Calculated properties

We ran r2SCAN+rVV10 on C15 Cr2Hf and found that its G-modulus is 74 GPa and its E-modulus is 197 GPa.
When As2CoNiS2 (#4) is calculated with DFT (r2SCAN), the G-modulus is 87 GPa and the E-modulus is 211 GPa.
When Co3Ga2Mn3 (#160) is calculated with DFT (r2SCAN), the G-modulus is 85 GPa and the E-modulus is 213 GPa.
We ran DFT (r2SCAN) on BPSi2 (#160) and found that its G-modulus is 89 GPa and its E-modulus is 212 GPa.
When BiTeTh (#129) is calculated with r2SCAN+rVV10, the G-modulus is 32 GPa and the E-modulus is 83 GPa.
When Al3Br12Sm (#152) is calculated with r2SCAN+rVV10, the G-modulus is 5 GPa and the E-modulus is 13 GPa.
When Rb2SnI6 (Fm-3m) is calculated with DFT (r2SCAN), the G-modulus is 5 GPa and the E-modulus is 14 GPa.
When Ge2RuY3 (#62) is calculated with DFT-PBEsol, the G-modulus is 39 GPa and the E-modulus is 101 GPa.